Computed values

gaseous GaMe2(OiPr), name: isopropoxodimethylgallium
functional: ωB97M-V//ωB97X-D3(BJ)
weight of the relaxed anion's excess-electron orbital outside the span of the occupied free-atom shells: 12 %
r.m.s. radius of the attached electron's orbital in the geometry-optimised anion: 2.3 Å

gaseous IrF(CO)2, name: dicarbonylfluoroiridium
functional: ωB97M-V//ωB97X-D3(BJ)
weight of the relaxed anion's excess-electron orbital outside the span of the occupied free-atom shells: 9 %
r.m.s. radius of the attached electron's orbital in the geometry-optimised anion: 1.9 Å